DFT results

[r2SCAN+SOC] WIr2In [P4/mmm], (110) surface, 16.1 Å film: specific surface energy = 2.19 J m⁻²
[r2SCAN] Mg3AlSc2Cd2 [Immm]: mass density = 4.140 g/cm^3, mean distance to the closest neighbouring atom = 2.967 Å, a-axis lattice constant = 4.616 Å, unit cell dimension b = 4.711 Å, c-axis length = 15.30 Å, average distance from Mg to its 14 nearest neighbors = 3.216 Å
[PBEsol] monoclinic KNa2Ga3Te6 [C2/m]: formation energy per atom = -0.45 eV/atom
[HSE06] Y4RuCu3, (110)-oriented slab, thickness ≈ 7 Å, Ni substituted for the outermost Cu: calculated band gap = 0.00 eV
[r2SCAN+D3(BJ)-ATM] monoclinic In5GaAs2Sb4 [C2], (100) surface plane, 20.1 Å thin film: E_vac − E_CBM = 4.39 eV
[EAM (force field)] tetragonal Ta4Mo [I4/m]: compression modulus = 205 GPa
[BEEF-vdW] orthorhombic cobalt monogermanide (CoGe) [Pnma], (100) surface plane, 5.4 Å thin film: work function Φ = 4.89 eV
[MACE-MPA-0 (machine-learned potential)] tetragonal YCuBC [P4/nmm], Ni atom occupying a Cu lattice site (NiCu), 1 out of 8: substitution energy = -0.74 eV
[PBEsol] orthorhombic Ta2WMo2 [Fmm2], (010) surface plane, 9.1 Å thin film: work function Φ = 4.75 eV
[PET-OMAD-S (machine-learned potential)] tetragonal ZrMoN [P4/nmm] (remark: without LO-TO splitting): ω_max(Γ) = 555 cm⁻¹
[HSE06] TlTaF6 [Fm-3m], (110) surface, 10.0 Å film: E_vac − E_VBM = 8.94 eV
[r2SCAN] monoclinic aluminum orthovanadate (AlVO4) [C2/m], (001) surface plane, 18.1 Å thin film: mean distance to the closest neighbouring atom = 1.764 Å, geometric slab thickness excluding atomic radii = 16.49 Å, shortest interatomic distance d_min = 1.650 Å
[r2SCAN+rVV10] triclinic Ba4SrPbCa2Se6S2 [P1] (remark: doubtful: it includes the strain energy of another functional's geometry): formation energy per atom = -2.15 eV/atom
[r2SCAN] triclinic In6Ga2PNAs6 [P1]: average distance from P to its 4 nearest neighbors = 2.526 Å
[r2SCAN] monoclinic K2CaHfSe4 [P2/m]: a-axis lattice constant = 7.209 Å, unit cell dimension b = 4.075 Å, c-axis length = 7.903 Å
[MACE-MPA-0+D3(BJ) (machine-learned potential)] monoclinic Sb4STe5 [Pm], As atom occupying a Te lattice site (AsTe) (site 2 of 5), 1 out of 20: substitution energy = 0.69 eV
[r2SCAN+SOC] Y4CuSeS2 [P2/m], Ta substituting for Y (next to 2 Cu, 3 S and 1 Se), 1 in 16: mean density of states in a window of roughly ±0.4 eV centred on EF = 0.467 states/eV per atom
[r2SCAN+rVV10+SOC] Zn2SiGeP4 [I-4], neutral Zn-on-Ge antisite, 40-atom cell, from the pure elements (remark: doubtful: it includes the strain energy of another functional's geometry): ΔEf = 1.35 eV
[r2SCAN-L] tetragonal Pd2AuZn3 [P4/mmm], neutral Zn antisite on the Pd site (ZnPd), 24-atom simulation cell, with respect to the elemental phases (remark: doubtful: it includes the strain energy of another functional's geometry): ΔEf = 1.13 eV
[HSE06+D3(BJ)] monoclinic PdNb2S6 [C2/m]: mean density of states in a window of roughly ±0.4 eV centred on EF = 0.074 states/eV per atom
[r2SCAN] monoclinic Mg2Hg2Zn3CdS8 [Pm]: formation energy per atom = -0.90 eV/atom
[SevenNet-0 (machine-learned potential)] AgCu9 [Cmmm], (100) surface, 5.5 Å film: specific surface energy = 1.34 J m⁻²
[HSE06] orthorhombic RuCo2Ni3Al6 [Pmm2], neutral Ru antisite on the Co site (RuCo) (next to 8 Al, 3 Co and 3 Ni), supercell size: 24 atoms: mean density of states in a window of roughly ±0.4 eV centred on EF = 0.232 states/eV per atom, spin polarisation in the vicinity of the Fermi level = 14.37 %
[PBEsol] Nb4GaGe [P4/mcc], (101) surface, 8.0 Å film: work function Φ = 4.00 eV
[r2SCAN] monoclinic Ti8MnWCo2 [C2/m]: formation energy per atom = -0.08 eV/atom
[r2SCAN] monoclinic Cd4ZnTe5 [Cm], (010) surface plane, 6.8 Å thin film: E_vac − E_VBM = 5.49 eV
[PBEsol+DMFT] vanadium aluminium carbide MAX phase: maximum dynamically screened moment of a d shell in the paramagnetic state = 0.138 μ_B, maximum short-time (τ = 0) d-shell moment = 1.790 μ_B
[r2SCAN+rVV10] rhombohedral Al4NP3 [R3m], As atom occupying a P lattice site (AsP) (site 3 of 3), 1 out of 12: substitution energy = 0.47 eV
[LDA] cubic Ti2MoAu [Fm-3m], (110) surface plane, 11.1 Å thin film: mean density of states in a window of roughly ±0.2 eV centred on EF = 0.869 states/eV per atom
[PBEsol] SrCa2Te3 [Immm], (001) surface, 13.6 Å film: E_vac − E_CBM = 3.18 eV
[r2SCAN+SOC] tetragonal CaRh2Si2 [I4/mmm] (remark: doubtful: it includes the strain energy of another functional's geometry): formation energy per atom = -1.04 eV/atom
[MACE-MPA-0 (machine-learned potential)] Ca8Ga2Si [C2/m]: V/N = 30.1 A^3/atom